Simulation summary

SrCuP [P63/mmc]
functional: r2SCAN meta-GGA
CIE L*: 73
a* value: -3
CIE b*: 1
C*: 3